First-principles data

When a T-phase (P4mm) PbZr0.5Ti0.5O3 (001) layer between two grounded Pd (001) contacts (16 cation planes thick, ending in (Zr,Ti)O2 below and PbO above, ordered alloy, fcc Pd strained to fit the film, single domain, polarized away from the top interface) is calculated with r²SCAN+rVV10 (remark: the same calculation in HSE06 missed its lab check; an interface reacted), the electron barrier (interface that the polarization points away from) is 1.74 eV, the electron barrier (interface that the polarization points toward) is 0.56 eV, the hole barrier (interface that the polarization points away from) is 1.07 eV and the hole barrier (interface that the polarization points toward) is 2.25 eV.

We ran RPBE on r²SCAN+rVV10 geometries on a shorted capacitor of polar (Pca21) Hf0.5Zr0.5O2 (001) between Ti-ended TiN(111) electrodes (8 cation planes thick, ordered alloy, rock-salt TiN strained to fit the film, abrupt single-domain model, polarization counted from cubic fluorite, with Y in place of all the outermost cations and 1/2 O removed for each outermost cation at its top interface, polarized away from the top interface) (remark: the same calculation in HSE06 missed its lab check; the film became distorted at an interface) and found that its electron barrier (interface that the polarization points away from) is 1.69 eV, its electron barrier (interface that the polarization points toward) is 0.30 eV, its hole barrier (interface that the polarization points away from) is 2.43 eV and its hole barrier (interface that the polarization points toward) is 3.82 eV.

When a shorted capacitor of polar (Pca21) ZrO2 (111) between Ru(0001) electrodes (6 cation planes thick, hcp Ru strained to fit the film, abrupt single-domain model, polarization counted from cubic fluorite, with 1/2 O added for each outermost cation at its top interface, polarized toward the top interface) is calculated with LDA on r²SCAN+rVV10 geometries (remark: the same calculation in HSE06 missed its lab check), the electron barrier (interface that the polarization points away from) is 1.39 eV, the electron barrier (interface that the polarization points toward) is 1.86 eV, the hole barrier (interface that the polarization points away from) is 2.41 eV and the hole barrier (interface that the polarization points toward) is 1.94 eV.

When a short-circuited Ru(0001)/Hf0.5Zr0.5O2(111)/Ru(0001) capacitor with a polar Pca2_1 film (6 cation planes thick, ordered alloy, hcp Ru strained to fit the film, abrupt single-domain model, polarization counted from cubic fluorite, with Zr in place of all the outermost cations at its top interface, polarized toward the top interface) is calculated with PBEsol with a finer k-mesh on r²SCAN+rVV10 geometries (remark: the same calculation in HSE06 missed its lab check), the electron barrier (interface that the polarization points away from) is 1.56 eV, the electron barrier (interface that the polarization points toward) is 1.81 eV, the hole barrier (interface that the polarization points away from) is 2.45 eV and the hole barrier (interface that the polarization points toward) is 2.20 eV.

When a shorted capacitor of tetragonal (P4mm) PbTiO3 (001) on SrO-ended SrRuO3(001) and under SrO-ended SrMoO3(001) (17 cation planes thick, ending in TiO2, cubic perovskite SrRuO3 and cubic perovskite SrMoO3 strained to fit the film, abrupt single-domain model, polarized away from the top interface, reached by spontaneous reversal from the opposite polarity) is calculated with HSE06 band edges on the r²SCAN+rVV10 line-up (remark: this method missed its lab check; carriers spilled into the film in r2SCAN+rVV10, so barriers and fields reflect a pinned band edge, not the interface), the electron barrier (interface that the polarization points away from) is 1.23 eV, the electron barrier (interface that the polarization points toward) is 0.15 eV, the hole barrier (interface that the polarization points away from) is 1.64 eV and the hole barrier (interface that the polarization points toward) is 2.73 eV.